{"formula": "polar orthorhombic (Pca21) Hf₀.₅Zr₀.₅O₂ with La on 6.25% of the cation sites and compensating vacancies on 1.56% of the O sites", "case": "(111) film, -3% epitaxial strain, one Hf₁₅Zr₁₅La₂O₆₃ SQS supercell", "xc": "r²SCAN", "remark": "not checked against measurements", "cell parameter a [angstrom]": 5.230, "b lattice parameter [angstrom]": 5.043, "unit-cell edge c [angstrom]": 5.104}